Computed values

With r²SCAN+rVV10, we obtain for monoclinic Sr2PtBr (P21/m) a width of the hyperbolic region of 0.42 eV and an interband ε_2 averaged over 800–2500 nm of 8.7.